antifluorite potassium sulfide (111) covered by fcc copper(111)
functional: r²SCAN+rVV10 with HSE06 band edges
remark: this method failed a lab check: a barrier's change between two metals on one substrate
n-type SBH: 2.56 eV
p-type SBH: 0.796 eV

Fm-3m Cu(100) on Ia-3 Y2O3(110)
functional: r²SCAN+rVV10 with HSE06 band edges
remark: this method failed a lab check: a barrier's change between two metals on one substrate
n-type SBH: 2.12 eV
p-type SBH: 3.56 eV

tetragonal Ag2BaGeS4(001) covered by cubic scandium trialuminide (111)
functional: r²SCAN+rVV10 with HSE06 band edges
remark: this method failed a lab check: a barrier's change between two metals on one substrate
n-type SBH: 0.987 eV
p-type SBH: 0.639 eV

Cu(001) on BaSO4(001) (baryte structure)
functional: r²SCAN+rVV10 with HSE06 band edges
n-type SBH: 3.82 eV